Computed values

compound; space group; system; theory; remark; result
Nb2VN3; P-6m2; +2.4% biaxial strain parallel to (0001); rSCAN; -; mean density of states in a window of roughly ±0.4 eV centred on EF 0.199 states/eV per atom
Co3NiSi8; Pmmm; +2% biaxial strain parallel to (001); LDA; doubtful: the average over energy may be far from the value at the Fermi level itself, and can even change the other way; mean density of states in a window of roughly ±0.4 eV centred on EF 0.281 states/eV per atom
Sn2CdO3; P4/nmm; -; r2SCAN+rVV10; -; mean density of states in a window of roughly ±0.4 eV centred on EF 0.179 states/eV per atom
Hf3ScTi4Si8; Pm; -; r2SCAN; -; mean density of states in a window of roughly ±0.4 eV centred on EF 0.365 states/eV per atom
Cs4BiVCl12; R-3m; -; r2SCAN; doubtful; "mean density of states in a window of roughly ±0.4 eV centred on EF 0.321 states/eV per atom; electron spin polarization in an energy window around EF 54.26 %"
Mn2AuPd; Pmmm; -; r2SCAN; -; "mean density of states in a window of roughly ±0.4 eV centred on EF 0.419 states/eV per atom; largest on-site spin moment 4.131 μ_B"
HfSi; Pnma; on the lattice of TiSi; PBE; -; mean density of states in a window of roughly ±0.4 eV centred on EF 0.234 states/eV per atom
Pt4B3; C2/c; fixed Ni4B3 cell; PBEsol; -; mean density of states in a window of roughly ±0.4 eV centred on EF 0.219 states/eV per atom
Mo3ReS8; Pmm2; -3% uniaxial strain along [100]; PBE+D3(BJ); -; "mean density of states in a window of roughly ±0.4 eV centred on EF 0.216 states/eV per atom; ΔE vs. the undeformed cell 10.14 meV/atom; uniaxial normal stress (compression negative) -6.469 GPa"
Ti7PdSi8; Pm; -; PBEsol; -; mean density of states in a window of roughly ±0.4 eV centred on EF 0.572 states/eV per atom
ordered W0.25Mo0.75N; P6_3mc; at 7.5 gigapascals; r2SCAN; -; mean density of states in a window of roughly ±0.4 eV centred on EF 0.364 states/eV per atom
NbSiC2; P3m1; P3m1 ordering, 12% unlike pairs; PBE; -; mean density of states in a window of roughly ±0.4 eV centred on EF 0.243 states/eV per atom
CsW2N6; Fd-3m; -; PBE; -; mean density of states in a window of roughly ±0.4 eV centred on EF 1.013 states/eV per atom
Co3Ni2Si10; C2/m; [010] axis strained uniaxially by +1%; PBE; -; "mean density of states in a window of roughly ±0.4 eV centred on EF 0.224 states/eV per atom; ΔE vs. the undeformed cell 0.804 meV/atom; uniaxial normal stress (compression negative) 2.009 GPa"
W2CrO9; Cmmm; -; PBE; -; mean density of states in a window of roughly ±0.4 eV centred on EF 0.244 states/eV per atom
MnCoPt2; Pmmm; uniaxially strained by -3.6% along [100], zero transverse strain; PBEsol; -; "mean density of states in a window of roughly ±0.4 eV centred on EF 1.005 states/eV per atom; largest on-site spin moment 3.177 μ_B; uniaxial normal stress (compression negative) -18.20 GPa"
AuSb2; Pa-3; -; r2SCAN; -; mean density of states in a window of roughly ±0.4 eV centred on EF 0.395 states/eV per atom
Ir4NiSi10; I4/m; -; rSCAN; -; mean density of states in a window of roughly ±0.4 eV centred on EF 0.278 states/eV per atom
Hf3ReS4Se4; P3m1; at 4 gigapascals; rSCAN; -; "mean density of states in a window of roughly ±0.4 eV centred on EF 0.278 states/eV per atom; electron spin polarization in an energy window around EF 6.81 %; largest on-site spin moment 0.337 μ_B"
ZrVO4; Pmc2_1; spin-paired calculation; r2SCAN; -; "mean density of states in a window of roughly ±0.4 eV centred on EF 0.401 states/eV per atom; ΔE with respect to the FM-initialized state 350.6 meV per V atom"
PbC2SiO8; P3m1; -; PBEsol; doubtful; mean density of states in a window of roughly ±0.4 eV centred on EF 0.548 states/eV per atom
Ti3C2Al; P63/mmc; -; WC; -; mean density of states in a window of roughly ±0.4 eV centred on EF 0.330 states/eV per atom
Si6C5Ge; P3m1; -; WC; -; mean density of states in a window of roughly ±0.4 eV centred on EF 0.150 states/eV per atom
HfTi5N6; C2/m; +0.8% biaxial strain parallel to (010); LDA; -; "mean density of states in a window of roughly ±0.4 eV centred on EF 0.402 states/eV per atom; ΔE vs. the undeformed cell 2.271 meV/atom; average in-plane normal stress (+ tensile, − compressive) 4.927 GPa"